{"compound": "intermetallic MnCo₃", "space_group": "No. 221", "method": "DFT-PBEsol", "remark": "not the ground state; doubtful", "volume [Å³ per atom]": 9.9}
{"compound": "indium nitride InN", "system": "-1.5% biaxial strain parallel to (112̄0)", "method": "DFT-PBEsol", "lowest zone-center optical phonon frequency (negative if imaginary) [1/cm]": 81.71}
{"compound": "CdNi2Cl6", "system": "sheet, on the lattice of MnNi2Cl6", "method": "vdW-DF2", "CBM depth below vacuum [eV]": 5.84}
{"compound": "Hg2ZnSe3", "space_group": "I-4m2", "method": "PET-OMat-S+D3(BJ) (machine-learned potential)", "G_VRH [GPa]": 16.65, "E_Hill [GPa]": 45.13, "elastic constant C11 [GPa]": 78.80, "elastic constant C12 [GPa]": 29.30, "elastic constant C13 [GPa]": 46.34, "elastic constant C33 [GPa]": 66.29}